crystal & symmetry & case & functional & result \\
\hline
hexagonal C$_2$GaMn$_2$Ti & P6$_3$/mmc & - & DFT-r2SCAN & density 6.32 g/cm³; energy above competing phases -1 meV/atom; cohesive energy 5.31 eV/atom; states at Fermi level 0.37 per eV per atom \\
monoclinic Dy$_3$La$_2$Pt$_4$ & P2$_1$/c & - & DFT-r2SCAN & bulk modulus 85 GPa \\
orthorhombic Nb$_3$Sc$_2$Si$_3$ & Cmcm & spin-orbit: if heavy & phonons alone in r2SCAN, at 300 K & phonon-limited resistivity at 300 K in r2SCAN, with any correction for spin-orbit coupling 75.91 μΩ cm; mean free path of electrons at 300 K in r2SCAN, with any correction for spin-orbit coupling 3.7 nm \\
orthorhombic HgNd$_4$S$_2$ & Cmcm & - & r2SCAN, with independent particles & film's extinction coefficient k at 365 nm 1.66; film's refractive index n at 365 nm 1.87 \\
K2MgTe2 & Ibam & - & DFT-r2SCAN & energy of formation -1.25 eV per atom \\
monoclinic CrFe$_3$O$_{16}$V$_4$ & C2 & - & derived from displacements and Berry phases for the dielectric response (r2SCAN+U) & lowest polar vibration 194 cm⁻¹ \\
Dy2Ni2Cd3 & Cmmm & (010) surface, no spin & DFT-r2SCAN & work function 3.58 eV \\
Cd2Sb2AsCl & C2/c & - & G0W0 from r2SCAN & electrons' onset of fast impact ionisation by G0W0 4.84 eV; calculated band gap by G0W0, as the ionisation rates use it 1.18 eV; holes' onset of fast impact ionisation by G0W0 4.2 eV; lifetime of electrons 15 eV above the conduction bottom by G0W0 0.53 fs \\
orthorhombic GeHf$_3$N & Cmcm & - & r2SCAN, intrinsic part, bands filled at 300 K & spin Hall conductivity in r2SCAN -590 ħ/e S/cm; spin Hall conductivity in r2SCAN with the spin along its own flow 103 ħ/e S/cm \\
monoclinic Ga$_2$La$_4$O$_9$ & P2$_1$/c & - & DFT-HSE06 & calculated least direct gap 5.37 eV; calculated band gap with spin-orbit coupling 5.36 eV; density 5.70 g/cm³; energy above competing phases -20 meV/atom \\
monoclinic chromium(II) phosphate & P2$_1$/c & - & r2SCAN+U & volume 11.8 Å³ per atom \\
tetragonal BeTe$_2$Zn & P$\bar{4}$m2 & - & r2SCAN+rVV10 with independent particles and HSE06's gap, at 589 nm & birefringence at 589 nm, if that lies below the direct gap 0.017; refractive index at 589 nm, if that lies below the direct gap 2.88 \\